DFT results

1. rutile TiO2, (001) film at 0% biaxial strain, space group P42/mnm: r2SCAN+rVV10 (remark: not checked against measurements) mean titanium–ligand distance 1.954 Å, minimum first-shell bond length R_min of Ti 1.945 Å, CN_eff(Ti) 6, maximum displacement of titanium atoms from their ideal sites 0.00 Å, maximum displacement of oxygen atoms from their ideal sites 0.00 Å